Simulation summary

With PBE, we obtain for HgGaSeTe in C2 a hole mass (harmonic mean over directions) of 0.602 m_e.
Calculations on NaMgVO4 in Cmcm with PBE yield a hole mass (harmonic mean over directions) of 2.529 m_e.
Calculations on Ga4Te2SeS in P3m1 with LDA yield a hole mass (harmonic mean over directions) of 0.259 m_e.
With PBE, we obtain for Li5TaO5 in C2/m (+0.8% uniaxial strain along [100]) (remark: doubtful) a hole mass (harmonic mean over directions) of 1.837 m_e.
Calculations on CsCl-type TlBr in Pm-3m with MS2 yield a hole mass (harmonic mean over directions) of 0.354 m_e. Experiment gives it a hole mass of 0.7 m_e (cubic, polaron).
With PBE, we obtain for Mg2GeSiO6 in R3 (-0.5% biaxial strain in the (0001) plane) a hole mass (harmonic mean over directions) of 2.103 m_e.
With PBEsol, we obtain for Ta2O5 (tantalum pentoxide) in Cmmm a hole mass (harmonic mean over directions) of 2.055 m_e.
Calculations on SrCaO2 in P-6m2 with PBEsol yield a hole mass (harmonic mean over directions) of 0.774 m_e.
Calculations on GaAl3O6 in R3 (+2.4% biaxial strain in the (0001) plane, other dimensions held) with r2SCAN yield a hole mass (harmonic mean over directions) of 1.827 m_e.
Calculations on CdZn5S5Se in P3m1 with PBE yield a hole mass (harmonic mean over directions) of 0.417 m_e, a shear modulus (Hill average) of 28.22 GPa, a Young's modulus (Hill average) of 73.82 GPa, an elastic constant C11 of 102.8 GPa and an elastic constant C12 of 47.65 GPa.
Calculations on Y2Sc5InN8 in C222 with r2SCAN yield a hole mass (harmonic mean over directions) of 0.402 m_e.
With PBE+U, we obtain for HfTi3O8 in Cmmm a hole mass (harmonic mean over directions) of 2.162 m_e.
Calculations on W4S5Te3 in Pm (at 1 GPa) with LDA (remark: doubtful: the gap is so narrow that the bands may be inverted) yield a hole mass (harmonic mean over directions) of 1.283 m_e.
Calculations on Li8HfO6 in R-3 with PBEsol yield a hole mass (harmonic mean over directions) of 1.270 m_e.
Calculations on γ-Li3AsO4 in Pnma (-1.5% biaxial strain in the (001) plane) with PBE (remark: doubtful) yield a hole mass (harmonic mean over directions) of 3.402 m_e.
Calculations on LaYBr3Cl3 in P-6 (+2.25% biaxial strain in the (0001) plane) with r2SCAN (remark: doubtful) yield a hole mass (harmonic mean over directions) of 1.104 m_e.
Calculations on SnSi3O8 in C2 with PBE yield a hole mass (harmonic mean over directions) of 3.758 m_e.
Calculations on a sheet of WMoS4 (+1.5% biaxial strain in its plane) with GFN1-xTB (tight binding) yield a hole mass (harmonic mean over directions) of 1.021 m_e, an energy relative to the unstrained cell of 5.089 meV/atom and a mean in-plane stress, positive in tension of 1.740 N/m.
With PBE, we obtain for YIn2N3 in P-3m1 (remark: doubtful) a hole mass (harmonic mean over directions) of 0.664 m_e.
With LDA, we obtain for ZnSiN2 (zinc silicon nitride) in P21/c (-1% biaxial strain in the (001) plane) (remark: doubtful) a hole mass (harmonic mean over directions) of 1.720 m_e.
With SCAN, we obtain for GaAl3PAs3 in Cm (+1.6% uniaxial strain along [010], other dimensions held) a hole mass (harmonic mean over directions) of 0.233 m_e.
Calculations on NaLiI6O16 in P-4 (+1.6% biaxial strain in the (100) plane) with LDA (remark: doubtful: the cells may differ in a second way, such as a distortion that only some of them made, so their differences needn't come from the stated change) yield a hole mass (harmonic mean over directions) of 4.667 m_e.
Calculations on GeSc2Se2Te2 in I-4m2 (-2% biaxial strain in the (001) plane) with mBJ yield a hole mass (harmonic mean over directions) of 0.188 m_e.
Calculations on NaLiAl2O4 in Pc (+1% biaxial strain in the (100) plane) with WC yield a hole mass (harmonic mean over directions) of 2.748 m_e.
With WC, we obtain for GeTi2O6 in C2 (remark: doubtful) a hole mass (harmonic mean over directions) of 2.748 m_e.
With r2SCAN+D3(BJ), we obtain for Ga2AlN3 in P3m1 (-1.5% uniaxial strain along [11-20]) a hole mass (harmonic mean over directions) of 0.505 m_e, an energy relative to the unstrained cell of 2.640 meV/atom and a uniaxial stress, positive in tension of -4.753 GPa.
With PBE, we obtain for C5SiN8 in I-4 a hole mass (harmonic mean over directions) of 1.750 m_e.
With PBE+D3, we obtain for InGaO3 in R3c (+3% uniaxial strain along [0001]) (remark: doubtful) a hole mass (harmonic mean over directions) of 1.458 m_e.
With PBEsol, we obtain for low-cristobalite gallium phosphate a hole mass (harmonic mean over directions) of 3.621 m_e.
With PBE+D3(BJ), we obtain for AuScF4 in Cmmm (remark: doubtful) a hole mass (harmonic mean over directions) of 2.273 m_e.
Calculations on Pd3P2S8 (palladium thiophosphate) in P-3m1 (-1.5% biaxial strain in the (0001) plane) with r2SCAN yield a hole mass (harmonic mean over directions) of 1.147 m_e.
Calculations on InAl3O6 in Cm with PBE yield a hole mass (harmonic mean over directions) of 3.040 m_e.